{"formula": "Ag16Mg7PdSi8Se32", "sg": "#111", "xc": "HSEsol", "calculated band gap [eV]": 0.72}
{"formula": "LiMg6GaTe8", "sg": "F-43m", "xc": "r²SCAN+rVV10", "calculated band gap [eV]": 0.93}